{"formula": "Co3Ni", "sg": "C2/m", "xc": "DFT (LDA)", "remark": "doubtful: it includes the strain energy of another functional's geometry", "energy of formation [eV/atom]": 0.0}
{"formula": "CrB-type YGe", "xc": "rMS-RPBEl", "remark": "doubtful: it includes the strain energy of another functional's geometry", "energy of formation [eV/atom]": -0.9}
{"formula": "YAgTe2", "sg": "P-3m1", "xc": "DFT (LDA)", "remark": "doubtful: it includes the strain energy of another functional's geometry", "energy of formation [eV/atom]": -0.9}
{"formula": "WC-type TaC", "observed": "TaC (Fm-3m): formation enthalpy -144 kJ/mol", "xc": "DFT-r2SCAN", "energy of formation [eV/atom]": -0.3}
{"formula": "Au4AgIn", "sg": "Cmmm", "xc": "DFT (LDA)", "remark": "doubtful: it includes the strain energy of another functional's geometry", "energy of formation [eV/atom]": -0.1}
{"formula": "WNbS4", "sg": "P-6m2", "xc": "rev-vdW-DF2", "energy of formation [eV/atom]": -1.1}
{"formula": "Ta4Nb2Mo3W3", "sg": "R-3m", "case": "2 + 2 superlattice", "xc": "DFT-PBEsol", "energy of formation [eV/atom]": 0.1}
{"formula": "Fe3Co4Cu", "sg": "P4/mmm", "xc": "DFT-r2SCAN", "remark": "doubtful: it includes the strain energy of another functional's geometry", "energy of formation [eV/atom]": -0.1}
{"formula": "La2ScGaC", "sg": "P4/mmm", "xc": "OFR2", "remark": "doubtful: it includes the strain energy of another functional's geometry", "energy of formation [eV/atom]": -0.4}
{"formula": "AlSe", "sg": "Fm-3m", "xc": "MACE-MPA-0 (machine-learned potential)", "energy of formation [eV/atom]": -0.4}
{"formula": "ordered CrCoSi0.5Ge0.5", "sg": "P-6m2", "case": "3 + 3 superlattice", "xc": "DFT-PBEsol", "energy of formation [eV/atom]": -0.2}
{"formula": "SrNiCuAu", "sg": "Pm", "case": "1 + 1 superlattice", "xc": "vdW-DF", "remark": "doubtful: it includes the strain energy of another functional's geometry", "energy of formation [eV/atom]": -0.2}
{"formula": "TiBr2I2", "sg": "Cmmm", "xc": "MS-B86bl", "remark": "doubtful: it includes the strain energy of another functional's geometry", "energy of formation [eV/atom]": -0.9}
{"formula": "Sn2CdGeSeSTe2", "sg": "Pm", "case": "2 + 2 superlattice", "xc": "DFT-HSE06", "remark": "doubtful: it includes the strain energy of another functional's geometry", "energy of formation [eV/atom]": -0.3}
{"formula": "YCoFeSi2", "sg": "I-4m2", "xc": "LAK", "energy of formation [eV/atom]": -0.4}
{"formula": "AgAl", "sg": "P21/m", "xc": "MACE-MPA-0 (machine-learned potential)", "energy of formation [eV/atom]": -0.1}
{"formula": "Pd4Si", "sg": "Cmmm", "xc": "SOGGA", "energy of formation [eV/atom]": -0.5}
{"formula": "MoWB", "sg": "P4/nbm", "case": "2 + 2 superlattice", "xc": "r2SCAN+SOC", "energy of formation [eV/atom]": -0.3}
{"formula": "ZnSiPSb", "sg": "Cc", "xc": "DFT-PBEsol", "energy of formation [eV/atom]": -0.1}
{"formula": "BaAg2SbAs", "sg": "I4mm", "case": "1 + 1 superlattice", "xc": "WC", "remark": "doubtful: it includes the strain energy of another functional's geometry", "energy of formation [eV/atom]": -0.5}
{"formula": "CuIrAl10", "sg": "Pmmm", "case": "1 + 1 superlattice", "xc": "PET-MAD-S 1.6 (machine-learned potential)", "energy of formation [eV/atom]": -0.2}
{"formula": "ZrI2Cl", "sg": "Ama2", "xc": "vdW-DF", "remark": "doubtful: it includes the strain energy of another functional's geometry", "energy of formation [eV/atom]": -1.6}
{"formula": "LaAg2Al2", "sg": "I4/mmm", "xc": "PBEsol+D3(BJ)", "remark": "doubtful: it includes the strain energy of another functional's geometry", "energy of formation [eV/atom]": -0.3}
{"formula": "D022 NbAl3", "sg": "I4/mmm", "xc": "SCAN", "remark": "doubtful: it includes the strain energy of another functional's geometry", "energy of formation [eV/atom]": -0.5}
{"formula": "ordered ZrSi0.5Ge1.5", "sg": "Amm2", "xc": "DFT-r2SCAN", "energy of formation [eV/atom]": -0.3}
{"formula": "Ir4Co3Ni3", "sg": "P4/mmm", "case": "1 + 1 superlattice", "xc": "PET-OMat-S (machine-learned potential)", "energy of formation [eV/atom]": 0.1}
{"formula": "ordered SrYO2I0.5Br0.5", "sg": "P4mm", "case": "2 + 2 superlattice", "xc": "DFT-HSE06", "energy of formation [eV/atom]": -3.0}
{"formula": "Al2SSe2", "sg": "I41md", "xc": "DFT (LDA)", "remark": "doubtful: it includes the strain energy of another functional's geometry", "energy of formation [eV/atom]": -0.9}
{"formula": "Ti2TaNb", "sg": "P21/m", "case": "2 + 2 superlattice", "xc": "DFT-r2SCAN", "energy of formation [eV/atom]": 0.1}
{"formula": "KBaSb", "sg": "P63/mmc", "xc": "DFT-HSE06", "energy of formation [eV/atom]": -0.9}
{"formula": "ZrMoSe4", "sg": "Cm", "xc": "r2SCAN+rVV10", "remark": "doubtful: it includes the strain energy of another functional's geometry", "energy of formation [eV/atom]": -1.0}
{"formula": "3R-NbS2", "sg": "R3m", "observed": "NbS2 (phase not stated): formation enthalpy -356 kJ/mol (298.15 K)", "xc": "r2SCAN+D3(BJ)", "energy of formation [eV/atom]": -1.3}